Simulation summary

HCl/In₂O₃(111) (bixbyite phase, coverage 3.4 nm⁻², clean starting surface), 1.78 nm² cell by r2SCAN+rVV10 (remark: from a provisional projection) → mean ICOHP of the intact back bonds to O before the modification (surface In bonded to 1 Cl of the added atoms) -3.83 eV, mean ICOHP of the intact back bonds to O after the modification (surface In bonded to 1 Cl of the added atoms) -3.42 eV
initially bare amorphous HfO2, after adsorbing 0.8 HF per nm², 1.20 nm² cell by r2SCAN+rVV10 (remark: from a provisional projection; one patch of a glass that a learned potential made) → mean ICOHP of the intact back bonds to O before the modification (surface Hf bonded to 1 F of the added atoms) -5.54 eV, mean ICOHP of the intact back bonds to O after the modification (surface Hf bonded to 1 F of the added atoms) -4.49 eV
a rearranged form of bare β-Ga2O3(010), after replacing 0.7 O per nm² by 2 F each, 1.37 nm² cell by r2SCAN+rVV10 (remark: a rebuilt layer, which a real surface needn't reach; from a provisional projection) → mean ICOHP of the intact back bonds to O before the modification (surface Ga bonded to 1 F of the added atoms) -4.80 eV, mean ICOHP of the intact back bonds to O after the modification (surface Ga bonded to 1 F of the added atoms) -5.28 eV
otherwise bare amorphous Al₂O₃ slab carrying 0.9 adsorbed HCl per nm², 1.11 nm² cell by r2SCAN+rVV10 (remark: a rebuilt layer, which a real surface needn't reach; from a provisional projection; one patch of a glass that a learned potential made) → mean ICOHP of the intact back bonds to O before the modification (surface Al bonded to 1 Cl of the added atoms) -6.67 eV, mean ICOHP of the intact back bonds to O after the modification (surface Al bonded to 1 Cl of the added atoms) -5.71 eV
initially clean bixbyite Y₂O₃(111) with 6.2 O atoms per nm² each replaced by 2 Cl, 1.94 nm² cell by r2SCAN+rVV10 (remark: a rebuilt layer, which a real surface needn't reach; from a provisional projection) → mean ICOHP of the intact back bonds to O before the modification (surface Y bonded to 3 Cl of the added atoms) -3.85 eV, mean ICOHP of the intact back bonds to O after the modification (surface Y bonded to 3 Cl of the added atoms) -3.68 eV
initially pristine α-quartz SiO₂(0001) siloxane surface in which 4.9 oxygen atoms per nm² have each been exchanged for 2 F, 1.44 nm² cell by r2SCAN+rVV10 (remark: a rebuilt layer, which a real surface needn't reach; from a provisional projection) → mean ICOHP of the intact back bonds to O before the modification (surface Si bonded to 2 F of the added atoms) -9.14 eV, mean ICOHP of the intact back bonds to O after the modification (surface Si bonded to 2 F of the added atoms) -9.16 eV
formerly bare NiO(100) after exchanging 2.9 O per nm² for Cl at 2 Cl per O, 1.38 nm² cell by r2SCAN+rVV10 (remark: a rebuilt layer, which a real surface needn't reach; from a provisional projection) → mean ICOHP of the intact back bonds to O before the modification (surface Ni bonded to 1 Cl of the added atoms) -1.75 eV, mean ICOHP of the intact back bonds to O after the modification (surface Ni bonded to 1 Cl of the added atoms) -1.80 eV
fluorinated wurtzite ZnO(0001) (5.6 bridging F/nm²) after substitution of 5.5 O/nm² by 2 F each, 1.08 nm² cell by r2SCAN+rVV10 (remark: from a provisional projection; the polar slab has an unscreened field) → mean ICOHP of the intact back bonds to O before the modification (surface Zn bonded to 1 F of the added atoms) -2.04 eV, mean ICOHP of the intact back bonds to O after the modification (surface Zn bonded to 1 F of the added atoms) -2.17 eV